Computed values

La2IrGa2 (C2/m) by r2SCAN meta-GGA -> lanthanum 5d occupation number per atom 2.1, DOS-weighted average of E − E_F over occupied La 5d states -2.08 eV, lanthanum 4f occupation number per atom 0.2, DOS-weighted average of E − E_F over occupied La 4f states -1.49 eV, iridium 5d occupation number per atom 8.0, DOS-weighted average of E − E_F over occupied Ir 5d states -2.61 eV
Cu2RhO2(SeO4) (C2/c) by r2SCAN+U -> oxygen 2p occupation number per atom 4.8, DOS-weighted average of E − E_F over occupied O 2p states -4.57 eV
Ti6Ir7Ga16 (Fm-3m) by r2SCAN meta-GGA -> gallium 4p occupation number per atom 2.2, DOS-weighted average of E − E_F over occupied Ga 4p states -3.99 eV
C8H16N4S2 (P-1) by r2SCAN+rVV10 -> sulfur 3p occupation number per atom 4.4, occupied S 3p band centre relative to the VBM -1.85 eV
K2LiRhBr6 (P-3m1) by r2SCAN+rVV10 -> potassium 3p occupation number per atom 6.0, occupied K 3p band centre relative to the VBM -12.84 eV, rhodium 4d occupation number per atom 7.8, occupied Rh 4d band centre relative to the VBM -1.93 eV, bromine 4p occupation number per atom 5.5, occupied Br 4p band centre relative to the VBM -2.10 eV
Ba3Zn2Al4 (P-6m2) by r2SCAN meta-GGA -> barium 5p occupation number per atom 6.0, DOS-weighted average of E − E_F over occupied Ba 5p states -13.78 eV, zinc 3d occupation number per atom 10, DOS-weighted average of E − E_F over occupied Zn 3d states -7.20 eV, aluminum 3p occupation number per atom 2.8, DOS-weighted average of E − E_F over occupied Al 3p states -1.65 eV
Mg6In5Bi (Immm) by r2SCAN meta-GGA -> bismuth 6p occupation number per atom 3.9, DOS-weighted average of E − E_F over occupied Bi 6p states -3.26 eV
Ti4GeC2Sb (P-6m2) by r2SCAN meta-GGA -> carbon 2p occupation number per atom 3.4, DOS-weighted average of E − E_F over occupied C 2p states -3.72 eV, antimony 5s occupation number per atom 1.6, DOS-weighted average of E − E_F over occupied Sb 5s states -10.35 eV, antimony 5p occupation number per atom 3.5